compound, system, method, remark, thermodynamic transition level ε(+2/+1) relative to the valence band maximum of amorphous InGaZnO4 [eV]
an O vacancy with added N near the interface of amorphous Al2O3 on amorphous InGaZnO4, 1.5 Å into the amorphous InGaZnO4 from interface 1, TASK, one site in one model; the glass itself may hold the carrier; the same calculation in HSE06 missed its lab check, 0.87